First-principles data

non-crystalline hafnium oxynitride (N/(N+O) = 0.35) by r2SCAN with HSE06's shift (remark: a learned potential made the glass) => theoretical Tauc gap 3.57 eV, refractive index at 633 nm 2.374